| formula | space group | system | functional | remark | result |
|---|---|---|---|---|---|
| adsorbate-free Ir(111) | - | N atom (in C6H18N3Ti; bonded to 2 C and Ti) of the adsorbed product of the step Ti(NMe2)4 → Ti(NMe2)3* + NMe2*, coverage 0.98 per nm² | r2SCAN ΔSCF on r2SCAN+rVV10 geometries | not checked against measurements; the product may have lower forms; the hole is probably overscreened in this small cell | core-level N 1s binding-energy shift (relative to N bonded to 2 C and Ti in gaseous Ti(NMe2)4, after adding the adsorbate-free surface's work function) 0.51 eV; final-state (screening) part of the N 1s shift (relative to N bonded to 2 C and Ti in gaseous Ti(NMe2)4, after adding the adsorbate-free surface's work function) -1.77 eV |
| 4H-silicon carbide | - | S_C-N_C associate, 4H polytype, charge +1, on the C site with 4 Si at 1.88 to 1.90 Å and the C site with 4 Si at 1.89 Å, atom: N with 4 Si at 1.82 to 2.06 Å, part of the defect | HSE06 ΔSCF on r2SCAN geometries | such values missed their lab check | core-level N 1s binding-energy shift (relative to N on C's site at charge +1) -0.90 eV |
| wurtzite GaN | P63mc | Be on Ga's site next to interstitial Be, charge +1, atom: N with 2 Be at 1.77 to 1.85 Å and 3 Ga at 2.01 to 2.05 Å, 1.8 Å from the defect | HSE06 ΔSCF on r2SCAN geometries | such values missed their lab check | core-level N 1s binding-energy shift (relative to the perfect crystal) 0.77 eV |
| h-BN | P63/mmc | Be on B's site next to N on B's site, at the measured lattice, charge -1, atom: N with 2 B at 1.40 Å and 1 Be at 1.54 Å, 1.5 Å from the defect | PBEsol ΔSCF on r2SCAN geometries | such values missed their lab check | core-level N 1s binding-energy shift (relative to the perfect crystal) -2.37 eV |